Computed values

Task: estimate the r2SCAN with spin–orbit coupling result for orthorhombic ZnAgF3 [Cmcm].
Answer: r2SCAN gap with the coupling 1.90 eV

Q: What does r2SCAN with spin–orbit coupling give for monoclinic InK2CsO3 [C2/m]?
A: The r2SCAN gap with the coupling is 2.66 eV.

Q: What does r2SCAN with spin–orbit coupling give for monoclinic SnCa2GeTe4 [P2/m]?
A: The r2SCAN gap with the coupling is 1.18 eV.

Task: estimate the r2SCAN with spin–orbit coupling result for rhombohedral HgK4As2 [R-3m].
Answer: r2SCAN gap with the coupling 1.12 eV

Q: What does r2SCAN with spin–orbit coupling give for triclinic Re3CsO6F10 [P-1]?
A: The r2SCAN gap with the coupling is 3.62 eV.

Q: What does r2SCAN with spin–orbit coupling give for orthorhombic ZrFr2S3 [Cmcm]?
A: The r2SCAN gap with the coupling is 2.20 eV.

Task: estimate the r2SCAN with spin–orbit coupling result for tetragonal GaCu2AsSe4 [I-42m].
Answer: r2SCAN gap with the coupling 0.12 eV

Q: What does r2SCAN with spin–orbit coupling give for Ti3Ni4Bi2Sb2 [I-42m]?
A: The r2SCAN gap with the coupling is 0.57 eV.

Task: estimate the r2SCAN with spin–orbit coupling result for monoclinic SnThK2S4 [P2/m].
Answer: r2SCAN gap with the coupling 1.57 eV

Q: What does r2SCAN with spin–orbit coupling give for K2PbHgI4 [C2/m]?
A: The r2SCAN gap with the coupling is 2.12 eV.

Q: What does r2SCAN with spin–orbit coupling give for Zr2TeSe3 [Cc]?
A: The r2SCAN gap with the coupling is 0.08 eV.

Task: estimate the r2SCAN with spin–orbit coupling result for orthorhombic AgCsBr2 [Cmcm].
Answer: r2SCAN gap with the coupling 2.56 eV

Task: estimate the r2SCAN with spin–orbit coupling result for rhombohedral ZrH2S [R3m].
Answer: r2SCAN gap with the coupling 0.44 eV

Task: estimate the r2SCAN with spin–orbit coupling result for RbLi2Br2Cl [Cmcm].
Answer: r2SCAN gap with the coupling 5.23 eV

Task: estimate the r2SCAN with spin–orbit coupling result for monoclinic Be6SrON4 [C2/c].
Answer: r2SCAN gap with the coupling 3.80 eV

Q: What does r2SCAN with spin–orbit coupling give for double perovskite TaScCa2O6?
A: The r2SCAN gap with the coupling is 4.28 eV.

Task: estimate the r2SCAN with spin–orbit coupling result for InV3O9 [C2/c].
Answer: r2SCAN gap with the coupling 3.06 eV

Q: What does r2SCAN with spin–orbit coupling give for Hf2La2O7 pyrochlore?
A: The r2SCAN gap with the coupling is 4.70 eV.
When Hf2La2O7 (pyrochlore, Fd-3m) is measured, the optical gap is 5.55 eV (film, indirect, annealed at 950 C, transmittance Tauc plot).

Task: estimate the r2SCAN with spin–orbit coupling result for monoclinic Pb3Rb2O6 [C2/m].
Answer: r2SCAN gap with the coupling 1.34 eV

Task: estimate the r2SCAN with spin–orbit coupling result for α-Mg2C3.
Answer: r2SCAN gap with the coupling 1.98 eV

Task: estimate the r2SCAN with spin–orbit coupling result for orthorhombic RuCa7N6 [Pbcn].
Answer: r2SCAN gap with the coupling 0.49 eV

Q: What does r2SCAN with spin–orbit coupling give for CaZrF6 [Cmme]?
A: The r2SCAN gap with the coupling is 7.09 eV.

Task: estimate the r2SCAN with spin–orbit coupling result for KAtCl4 [I4/mcm].
Answer: r2SCAN gap with the coupling 2.60 eV

Task: estimate the r2SCAN with spin–orbit coupling result for monoclinic AuCa2Na3O6 [C2/m].
Answer: r2SCAN gap with the coupling 2.07 eV

Q: What does r2SCAN with spin–orbit coupling give for Sr2GeAsN [P21/m]?
A: The r2SCAN gap with the coupling is 0.36 eV.

Q: What does r2SCAN with spin–orbit coupling give for monoclinic C2H2N10Rb2 [P2_1/c]?
A: The r2SCAN gap with the coupling is 4.55 eV.

Q: What does r2SCAN with spin–orbit coupling give for monoclinic Al2CaSiO6 [C2/c]?
A: The r2SCAN gap with the coupling is 5.03 eV.

Q: What does r2SCAN with spin–orbit coupling give for Rb2CaHg2Se4 [C2/m]?
A: The r2SCAN gap with the coupling is 1.16 eV.

Q: What does r2SCAN with spin–orbit coupling give for Ca4Sb3 [Pbam]?
A: The r2SCAN gap with the coupling is 0.34 eV.

Q: What does r2SCAN with spin–orbit coupling give for monoclinic W4Na2O13 [C2/m]?
A: The r2SCAN gap with the coupling is 1.68 eV.
Measurements on W4Na2O13 (P-1) find a band gap of 3.1 eV.

Q: What does r2SCAN with spin–orbit coupling give for trigonal Nb3SeBr6Cl [P3m1]?
A: The r2SCAN gap with the coupling is 0.92 eV.

Task: estimate the r2SCAN with spin–orbit coupling result for Ba2SrCaO4 [P2/m].
Answer: r2SCAN gap with the coupling 2.73 eV